First-principles data

Q: What does r2SCAN give for 4H-SiC (P63mc) doped with phosphorus to 3.0×10²¹ cm⁻³ (6.25% of the carbon sites) (periodic array of neutral dopants, site beside 4 Si (hexagonal), at the undoped r2SCAN lattice, site symmetry 3m) (remark: not checked against measurements; another form is close in energy, and other methods may prefer it)?
A: The avg. NN bond length at the P atom is 2.151 Å, the displacement of the P atom from its ideal lattice site is 0.06 Å, the ⟨d_NN⟩ of the replaced atom in the pure host is 1.886 Å, the average linear lattice strain if the cell were allowed to relax is 1.253 %, the Δc/c upon cell relaxation is 1.397 % and the in-plane lattice strain (⊥ c) on relaxing the cell is 1.180 %.

Q: What does PBEsol (partly with r2SCAN force constants) + T-matrix and Boltzmann transport give for N on O's site in wurtzite BeO in P63mc (charge -1, no free-carrier scattering, 1e20 defects/cm³, averaged over directions) (remark: the same calculation in r2SCAN missed its lab check on dopants that give free carriers; the defect's scattering is probably a little low; the change in the bonds probably reaches beyond the atoms calculated)?
A: The κ_L at 200 K is 597 W m-1 K-1, the κ_L at 400 K is 220 W m-1 K-1 and the κ_L at 600 K is 133 W m-1 K-1.

Q: What does LAK on r2SCAN geometries give for an O atom (bonded to 1 In and 3 Zn; 2.84 Å from the defect) at interstitial H (charge +1; as a hydroxyl; nearest metals Zn at 2.3 Å, Zn at 2.4 Å, Zn at 2.4 Å, Zn at 2.5 Å and Zn at 2.9 Å) in amorphous oxide of In and Zn in the atomic ratio 1:5 (remark: such values missed their lab check; a learned potential made the glass; includes a lasting rearrangement of the glass)?
A: The C_Q(¹⁷O) is 2.17 MHz.

Q: What does LAK on r2SCAN geometries give for a Zn atom (bonded to 4 O; 3.38 Å from the defect) at an O vacancy holding one H (charge +1; as H on metal; the missing O was bonded to 2 In, 1 Ga and 1 Zn; nearest metals In at 2.1 Å, In at 2.3 Å, Ga at 2.3 Å, Zn at 3.0 Å and Zn at 3.4 Å) in amorphous phase of In-Ga-Zn-O with 2:1:3 cation stoichiometry (remark: such values missed their lab check; a learned potential made the glass)?
A: The ⁶⁷Zn quadrupolar coupling constant C_Q is 21.8 MHz.

Task: estimate the r2SCAN+rVV10//rev-vdW-DF2 result for an ethylcyclopentadienyl (EtCp) adlayer on Rh(211) (supercell area of 1.78 nm²) (remark: not checked against measurements; the slab's lower magnetic state isn't used).
Answer: integral formation energy per adsorbate at 0.6 nm⁻², CH4(g)/H2(g) references 5.00 eV, integral formation energy per adsorbate at 1.1 nm⁻², CH4(g)/H2(g) references 5.03 eV, integral formation energy per adsorbate at 1.7 nm⁻², CH4(g)/H2(g) references 5.10 eV, integral formation energy per adsorbate at 2.2 nm⁻², CH4(g)/H2(g) references 5.17 eV, integral formation energy per adsorbate at 2.8 nm⁻², CH4(g)/H2(g) references 5.55 eV and integral formation energy per adsorbate at 3.4 nm⁻², CH4(g)/H2(g) references 5.96 eV

Q: What does r2SCAN+rVV10 give for the tetragonal (P42/nmc) phase of HfO2 doped with Co on 9.38% of cation sites, with 4.69% of the O sites vacant for charge compensation (zero pressure, one Hf29Co3O61 SQS) (remark: the tetragonal cell is distorted, and is tetragonal only on average)?
A: The effective number of nearest neighbors of Co is 4.5, the mean interatomic distance from Co to its bonded neighbors is 2.039 Å, the effective number of nearest neighbors of Hf is 6.7, the mean interatomic distance from Hf to its bonded neighbors is 2.131 Å, the effective number of nearest neighbors of O is 3.5 and the mean interatomic distance from O to its bonded neighbors is 2.127 Å.

Task: estimate the PBEsol result for Cl substituting for Al at the Σ7 (321)[-111] symmetric tilt grain boundary in CsCl-type NiAl (one solute atom per 0.92 nm²) (remark: not checked against measurements).
Answer: Rice-Wang strengthening energy per solute atom (positive = strengthening, negative = embrittling), solute left at its as-cleaved site -2.50 eV

Q: What does HSE06 on r2SCAN geometries give for an In atom (bonded to 5 O at 2.03 to 2.23 Å) in amorphous In-Ga-Zn oxide (In:Ga:Zn = 2:1:2) (defect-free, quenched sample 4) (remark: such values missed their lab check, which had only other elements; a learned potential made the glass)?
A: The ¹¹⁵In C_Q is -169 MHz.

Q: What does optB88-vdW//rev-vdW-DF2 give for the reaction Ti(N(CH3)2)2Cl* → Ti(N(CH3)2)Cl* + N(CH3)2* on Al-terminated γ-TiAl(110) (remark: this method puts whole depositions too far uphill)?
A: The reaction energy at infinite separation of the adsorbed species is 0.24 eV.

Task: estimate the transition-state theory on rev-vdW-DF2//r2SCAN+rVV10 result for the reaction [C4H10O3P]H* + Hf(MeCp)2Me(OMe) → [C4H10O3P]Hf(MeCp)2(OMe)* + CH4 (Hf(MeCp)2Me(OMe) = methoxo(methyl)bis(methylcyclopentadienyl)hafnium) at a full inhibitor layer of butylphosphonic acid (bound by BuPO3H2 → PC4H10O3* + ½ H2; 5.7 per nm²), less one molecule per cell, on clean Ru(0001) surface (supercell area 1.57 nm², p_gas = 10 Pa) (remark: not checked against measurements; from a constrained structure, not a true saddle; the final products' energy is unknown; the reference layer relaxed to a lower form; with estimated vibrations).
Answer: log10(r_net / s⁻¹) per site at 150 °C, competing reactions neglected -42.6, log10(r_net / s⁻¹) per site at 250 °C, competing reactions neglected -35.4 and log10(r_net / s⁻¹) per site at 350 °C, competing reactions neglected -30.4

Task: estimate the r2SCAN result for the Cl-S pair (Cl on Cu's site and S on Cu's site) in Cu in Fm-3m (108-site supercell, 4.62 Å apart, on lattice sites 4.37 Å apart, sharing 2 host neighbours).
Answer: change in relaxation volume upon pair formation 0.0 Å³, maximum host-atom displacement 0.11 Å, Bader charge on Cl -0.60 e, shortest Cl-Cu interatomic distance 2.47 Å, offset Δr(Cl) from the lattice site 0.19 Å and Bader charge on S -0.75 e

Q: What does HSE06 (relaxed in HSE06) give for interstitial O in amorphous In-Ga-Zn oxide (In:Ga:Zn = 1:2:1) (at a site where it rests at charge 0 as a peroxide ion, with O bonded to Ga at 1.91 Å, Ga at 2.11 Å, and O bonded to Ga at 1.95 Å, Zn at 2.03 Å, Fermi level at the conduction band minimum, against ½O2) (remark: a learned potential made the glass; not checked against measurements, and a related check on crystals missed; one site in one model)?
A: The formation energy of the defect in the 0 charge state is 0.74 eV.

Task: estimate the r2SCAN+rVV10//rev-vdW-DF2 result for Al(CH3)2Cl on chlorine-covered, Al-terminated θ-CuAl2(001) (Cl coverage 8.2 nm⁻²) (supercell area of 1.46 nm²) (remark: the same calculation in rev-vdW-DF2 missed its lab check on clean surfaces; the surface itself rearranges; it binds differently on the clean surface).
Answer: change in adsorption energy relative to the clean surface (positive = weaker binding) 1.02 eV

Q: What does r2SCAN+rVV10 give for wurtzite Al0.75Sc0.25N doped with 4.17% B on the cation sites (zero pressure, one Al34Sc12B2N48 SQS)?
A: The ε_⊥^S (static, E ⊥ c) is 9.49 and the c-axis static dielectric constant, strain-clamped is 12.73.

Q: What does DD-RSH-CAM give for carbon replacing silicon in beta-Si3N4 in No. 176 (remark: a charge may not be stable)?
A: The zero-phonon line (ZPL) for hole capture at q = -1 is 4.87 eV, the E_rel (h⁺ capture at q = -1) is 1.60 eV, the mean phonon energy of the q → q + 1 hole-capture transition with q = -1 is 72 meV, the lower bound on the HR factor for hole capture at charge -1 is 22.2, the classical barrier for nonradiative hole capture in charge state -1 is 1.68 eV and the luminescence band maximum for radiative capture of a hole by the defect with charge -1 is 3.27 eV.

Task: estimate the CCSD(T)//ωB97X-D3(BJ) result for gaseous RhI(CO)2 (name: dicarbonyliodorhodium) (remark: not checked against measurements).
Answer: first vertical ionization energy 8.82 eV, ionization energy (adiabatic) 8.80 eV and adiabatic electron affinity E_ea 2.44 eV

Q: What does r2SCAN ΔSCF on r2SCAN+rVV10 geometries give for an O atom (in C5H3F6O2; bonded to C, and to Si of the surface; accepting an H bond from O) of reacted hexafluoroacetylacetone (enol) (turned into C5H3F6O2 (with H from the slab, on Si)) on hydrogen-passivated Si(100)-2×1 surface with a single H on every dimer atom (adsorbate coverage of 0.85 per nm²) (remark: not checked against measurements; other products may be lower)?
A: The core-level O 1s binding-energy shift (relative to O bonded to C in gaseous Hhfac) is -1.85 eV, the initial-state part of the O 1s shift (relative to O bonded to C in gaseous Hhfac) is -0.26 eV and the final-state (screening) part of the O 1s shift (relative to O bonded to C in gaseous Hhfac) is -1.59 eV.

Task: estimate the RPBE//r2SCAN+rVV10 result for the reaction O(surface) + F2(g) → 2 F(surface) + 1/2 O2(g) on amorphous InGaZnO4 with 3.4 oxygen atoms per nm² of its clean surface exchanged for fluorine at 2 F per O (1.16 nm² supercell) (remark: not checked against measurements; a rebuilt layer, which a real surface needn't reach; one patch of a glass that a learned potential made).
Answer: cumulative average reaction energy up to this coverage, starting from zero -4.43 eV

Task: estimate the RPBE result for Sc-site Si at the commensurate Al3Sc(111)/TiN(111) heterointerface, Ti-terminated on the TiN side (A = 0.87 nm² per solute, coincidence lattice of 1:4 surface meshes, azimuthal rotation 0°, TiN strained by -3.4% and -3.4%) (remark: the same calculation in r2SCAN missed its lab check; an idealized interface, with no sites tried inside the TiN; the conductor would break within itself first).
Answer: Rice-Wang change in work of separation per solute atom, solute on the TiN fracture surface (negative if embrittling) 0.68 eV

Task: estimate the r2SCAN result for germanium replacing indium paired with carbon replacing oxygen in bixbyite In2O3 (defect charge +3, In site with CN = 6, host d(In–O) = 2.13–2.23 Å).
Answer: Bader charge on a single O atom at 4.3 Å from the defect centre -1.28 e

Task: estimate the r2SCAN+rVV10//rev-vdW-DF2 result for the reaction Ta((CH3)3CN)(N(CH3)2)3* + H* → Ta((CH3)3CN)(N(CH3)2)2* + HN(CH3)2* on Al-terminated Al3Ta(110) (remark: the same calculation in rev-vdW-DF2 missed its lab check).
Answer: E_act vs. separately adsorbed reactants 1.23 eV

Task: estimate the BEEF-vdW on rescaled rev-vdW-DF2 geometries result for one Ge atom filling a single Co vacancy 3.0 Å beneath the Co/Si-terminated (100) facet of CoSi (remark: the same calculation in rev-vdW-DF2 missed its lab check on pure metals; metastable, as a structure with a displaced host atom lies over 1 eV lower).
Answer: seg. energy (ref. like site at depth 4.3 Å, negative favors this site) -0.57 eV

Q: What does ωB97M-V//ωB97X-D3(BJ) give for gaseous IrF(NH2) (name: amidofluoroiridium) (remark: not checked against measurements)?
A: The vertical electron detachment energy of the anion is 2.18 eV.

Task: estimate the transition-state theory on r2SCAN+rVV10 result for the reaction O-H* + MoOCl4 → O-MoOCl3* + HCl on hydroxylated m-ZrO2(-111), bridging OH coverage 4.5 nm⁻² (supercell area 1.33 nm², p_gas = 10 Pa) (remark: this method missed its lab check on sticking probabilities; a lower path may exist; includes a rearrangement of the surface).
Answer: activation energy for reaction out of the adsorbed state from the Arrhenius equation at 250 °C 0.36 eV, log10 of the prefactor of the reaction from the adsorbed state in s⁻¹ at 250 °C 12.9 and log10 of the surface reaction rate constant relative to the adsorbed state, k in s⁻¹, T = 250 °C 9.4

Task: estimate the RPBE result for a single W atom adsorbed on a pseudomorphic Ta single layer on W(110) (remark: the same calculation in r2SCAN+rVV10 missed its lab check on metal adatoms; the added element's arrangement is assumed).
Answer: adatom binding energy relative to the free atom (negative = bound) -5.472 eV

Q: What does PBEsol ΔSCF on r2SCAN+rVV10 geometries give for a surface O atom (bonded to H and Si; 3.3 Å below the surface's top heavy atom; one of 4 alike) of TMS-functionalized α-cristobalite SiO2(101) with 2.4 O-TMS and 2.4 OH per nm² (remark: its lab check passed, but had no case like this; one of several forms of this termination)?
A: The O 1s core ionization energy (vacuum-level reference, calibrated using one measured peak) is 537.68 eV and the O 1s BE shift from the substrate signal is 0.46 eV.

Task: estimate the ωB97M-V/SMD//B3LYP-D4 with no outer waters result for the water-solvated [Hf(NO2)(OH)3(H2O)2] complex (distorted octahedral, singlet, ligand bound by 1 O; ligand, in any protonation state: nitrite).
Answer: Hf–ligand Wiberg bond order (O donor) 0.38, smallest Wiberg bond order among the Hf–OH bonds 0.86, WBI_max(Hf–OH) 0.88, minimum Hf–water Wiberg bond order 0.30 and largest Hf–O(water) Wiberg bond index 0.34

Q: What does scalar-relativistic r2SCAN give for a two-atom system of uncharged Se and La in free space (lowest-energy state found, μ > 0 for La(δ+) polarity)?
A: The electric dipole moment at an internuclear distance of 2.2 Å is 4.05 D.

Task: estimate the scalar-relativistic Hartree-Fock result for a pair of neutral Br atoms in vacuum (state: lowest found, energy reference: free atoms) (remark: not checked against measurements).
Answer: V(r = 0.7 Å) 619.1 eV, V(r = 0.8 Å) 372.8 eV, V(r = 0.9 Å) 238.3 eV, V(r = 1 Å) 157.7 eV, V(r = 1.1 Å) 105.5 eV and V(r = 1.2 Å) 70.30 eV

Task: estimate the PBEsol ΔSCF on HSE06 geometries result for a Si atom (bonded to 2 O at 1.59 to 1.62 Å and 2 N at 1.77 Å; 1.6 Å into the amorphous SiO2 from the interface at the Si face (0001) of 4H-SiC) in a stack of nitrogen-containing SiO2 on the ±(0001) surfaces of 4H-SiC (remark: atoms' shifts narrowly missed their lab check; one small model of the interface; the frozen core made Si's shifts 12% too large in test molecules; includes this model's interface dipole).
Answer: Si 2p XPS peak shift toward higher binding energy from the average position inside the 4H-SiC 1.64 eV, initial-state Si 2p CLS relative to the 4H-SiC interior mean 0.74 eV and ΔBE(Si 2p) from final-state screening (vs. 4H-SiC interior average) 0.90 eV

Task: estimate the HSE06 on r2SCAN geometries result for an O atom (bonded to 1 Ga and 3 Zn; 3.39 Å from the defect) at interstitial H (charge +1; as a hydroxyl; nearest metals Zn at 2.2 Å, Zn at 2.4 Å, Zn at 2.4 Å, Ga at 2.6 Å and Zn at 2.8 Å) in amorphous phase of In-Ga-Zn-O with 1:3:6 cation stoichiometry (remark: such values missed their lab check; a learned potential made the glass; includes a lasting rearrangement of the glass).
Answer: C_Q(¹⁷O) -3.23 MHz

Task: estimate the r2SCAN result for the SnS-type SnTe monolayer (at +4% strain along the armchair axis with the other axis held, uniform polarization reversal at fixed lattice) (remark: not checked against measurements).
Answer: ferroelectric switching barrier 97.71 meV per 4-atom cell